According to PET-MAD-S 1.6 (machine-learned potential), Ag2As2NaSc (space group P-62m, No. 189) has a bulk modulus of 61 GPa.

At the PET-OMAD-S (machine-learned potential) level, Bi2Se2IBr (space group Pmn21) shows a bulk modulus of 17 GPa.

According to PET-OMat-S (machine-learned potential), Co2Ni4P3 (space group Amm2, No. 38) has a bulk modulus of 209 GPa.

According to PBEsol, CdInAlO4 (space group R3m) has a bulk modulus of 162 GPa.

According to SevenNet-l3i5 (machine-learned potential), TaNbP2 (space group Cm) has a bulk modulus of 202 GPa.

At the PBEsol level, ordered Ga0.8Al0.2As (space group Cm, No. 8) (remark: doubtful: it relaxed to a cell whose proportions differ from the given one's by over 8%) shows a bulk modulus of 71 GPa.

According to r²SCAN, Al2SbAs (space group P-4m2) has a bulk modulus of 65 GPa.

At the PET-OMat-S+D3(BJ) (machine-learned potential) level, Ag3ClS3Te (space group R3m, No. 160) shows a bulk modulus of 41 GPa.

According to PBE, Al2PSb (space group P3m1) has a bulk modulus of 61 GPa.

According to PBEsol, CdNa2SnTe4 (space group I-42m, No. 121) has a bulk modulus of 24 GPa.

According to PET-OMat-S+D3(BJ) (machine-learned potential), BrClN2Zr2 (space group R3m, No. 160) has a bulk modulus of 51 GPa.

According to SevenNet-l3i5+D3(BJ) (machine-learned potential), Sn3S2Se4 (space group P3m1) has a bulk modulus of 30 GPa.

According to WC, Cd4S3Se2Zn (space group R3m, No. 160) has a bulk modulus of 66 GPa.

According to PET-MAD-S 1.6 (machine-learned potential), Hf3Ti2N5 (space group C2/m) has a bulk modulus of 229 GPa.

At the MACE-MPA-0 (machine-learned potential) level, Ge2O8SiSn (space group P1, No. 1) shows a bulk modulus of 26 GPa.

According to SevenNet-0 (machine-learned potential), NiPt3GeSi3 (space group Pm) has a bulk modulus of 158 GPa.